Computed values

DFT-LDA gives wurtzite Al0.75Sc0.25N with zirconium substituted on 6.25% of cation sites and a compensating cation-vacancy concentration of 2.08% of cation sites ((0001) film, 0% biaxial strain, Al32Sc12Zr3N48 SQS cell, homogeneous polarization switching via the h-BN-like structure) (remark: the same calculation in r2SCAN+rVV10 missed its lab check; real films switch at far lower fields) an intrinsic coercive field from the path's steepest slope (forward) of 17.1 MV/cm and an intrinsic coercive field from the path's steepest slope (backward) of 16.5 MV/cm. r2SCAN+rVV10 predicts that the band of the antisymmetric C-H stretch of CH3 bonded to three Ru (2 modes per cell) at the reacting site after the step NMe2* → NMe* + CH3* (earlier: NMe2 is adsorbed alone) on bare Ru(0001) (1.0 nm² cell) (remark: the product may have lower forms) has a mean length of the stretching bonds of 1.116 Å and a Cartesian force constant between the bond's two atoms (along the bond) of 24.9 eV/Å². scalar-relativistic r2SCAN predicts that an isolated neutral Lu–Pb atom pair (lowest electronic state identified) has an energy of the next electron configuration found above the lowest (1.8 Å apart) of 0.39 eV, an energy of the next electron configuration found above the lowest (2 Å apart) of 0.01 eV, an energy of the next electron configuration found above the lowest (2.2 Å apart) of 0.47 eV, an energy of the next electron configuration found above the lowest (2.4 Å apart) of 0.28 eV and an energy of the next electron configuration found above the lowest (2.6 Å apart) of 0.05 eV. RPBE-D3(0) on r2SCAN+rVV10 geometries predicts that single C atom on free-standing 1H-WSe2 (monolayer), two Se vacancies, one per face, at the shortest possible distance (remark: r2SCAN+rVV10 missed the one such barrier measured; bonds of the sheet break open; only between two bound sites, not for getting free; partly strain, at r2SCAN+rVV10's lattice constant) has a barrier to pass through the sheet from where it lands of 0.37 eV. r2SCAN with half a core hole gives an O atom (neighbours Ga at 1.93 Å (which has 4 O), In at 2.22 Å (6 O), Zn at 2.22 Å (4 O), In at 2.34 Å (6 O); 3.91 Å from the defect) at an O vacancy (charge +2; the missing O was bonded to 1 In and 2 Ga; nearest metals In at 1.9 Å, Ga at 2.5 Å, Ga at 2.6 Å, Ga at 3.0 Å and Ga at 3.3 Å) in amorphous InGaZnO_x (In/Ga/Zn molar ratio 2/3/1) (remark: such values missed their lab check; a learned potential made the glass) a shift of the onset of the O K-edge absorption (relative to the same atom without the defect) of 0.90 eV and a shift of the centroid of the O K-edge absorption (relative to the same atom without the defect) of -0.31 eV. harmonic transition-state theory on RPBE//rev-vdW-DF2 gives MoO2Br2* → MoO2Br* + Br* on Mo(321) precovered with 10.8 O/nm² (supercell area of 1.11 nm²) (remark: the layer rearranges into a higher form than its reference, and a lower one may exist; may be too fast, as any rise to the separated fragments isn't counted) a log10 of the forward rate constant in s⁻¹ (200 °C) of 8.7, a log10 of the forward rate constant in s⁻¹ (300 °C) of 9.4, a log10 of the forward rate constant in s⁻¹ (400 °C) of 9.9 and a log10 of the reaction probability per collision from the gas (300 °C, if the layer doesn't block it) of -1.0. r2SCAN+rVV10 gives initially clean InP(110) after adsorption of 8.2 O atoms per nm² (1.47 nm² supercell) (remark: a rebuilt layer, which a real surface needn't reach) a mean Bader charge before the modification (surface In bonded to 1 O of the added atoms) of 0.89 e, a mean Bader charge after the modification (surface In bonded to 1 O of the added atoms) of 1.09 e, a mean length of the intact back bonds to P before the modification (surface In bonded to 1 O of the added atoms) of 2.535 Å and a mean length of the intact back bonds to P after the modification (surface In bonded to 1 O of the added atoms) of 2.551 Å. optB88-vdW//rev-vdW-DF2 predicts that the decomposition of surface-bound CH3OH to surface-bound CH3O and H on Rh(111) with 3.0 coadsorbed PF3 per nm² (supercell area of 1.01 nm²) (remark: the same calculation in rev-vdW-DF2 missed its lab check on clean surfaces' barriers) has an activation barrier from the adsorbed reactant of 0.94 eV, a reverse activation barrier from the separately adsorbed products of 0.99 eV and an energy of the transition state less that on the clean surface, both relative to the gas of -0.07 eV. harmonic transition-state theory on optB88-vdW//rev-vdW-DF2 gives Cu(CH3C(CH2)CH3)(ads) → Cu(ads) + CH3C(CH2)CH3(ads) on η2-CuAl(001) (mixed Al/Cu termination, cell axes ordered b < c < a) (remark: the same calculation in rev-vdW-DF2 missed its lab check on barriers) a log10 of the forward rate constant in s⁻¹ (200 °C) of 3.4, a log10 of the forward rate constant in s⁻¹ (300 °C) of 5.1, a log10 of the forward rate constant in s⁻¹ (400 °C) of 6.3 and a log10 of the backward rate constant in s⁻¹ (300 °C, per site at unit coverages) of 4.2. LAK on r2SCAN geometries predicts that BAs (F-43m) with Ge on 3.12% of the As sites (1.1×10²¹ cm⁻³) (periodic array of neutral dopants, at the undoped r2SCAN lattice, no spin-orbit coupling) (remark: the same calculation in HSE06 missed its lab check) has an optical effective mass of the holes of 0.363 m_e and a unscreened plasma energy of 2.08 eV. r²SCAN gives P_Si–H_i in Si2N2O (Cmc2_1, #36) (most stable geometry for each charge state) (remark: not checked against measurements) a transition level above valence band (0/-2) of 4.52 eV, a pressure coefficient of the transition level's height above the valence band (0/-2) of 68 meV/GPa and a pressure coefficient of the transition level's depth below the conduction band (0/-2) of -2 meV/GPa. PBEsol ΔSCF on r2SCAN+rVV10 geometries gives a surface Hf atom (bonded to 5 O, and to N of the adsorbate; 1.1 Å below the adsorbate-free surface's top heavy atom) beside the adsorbed product of the step Hf(NMe2)3* → Hf(NMe2)2* + NMe2* (earlier: Hf(NMe2)4 dissociates at its bond to NMe2) on clean (-111)-oriented monoclinic HfO2 surface (coverage = 0.76/nm2) (remark: its lab check passed, but had no case like this; its calibration, in a metal, may not carry over; the product may have lower forms; less sure for a transition metal in a compound) a core-level Hf 4f7/2 binding energy (from the vacuum level of the adsorbate-free surface, calibrated to one measured line) of 21.21 eV.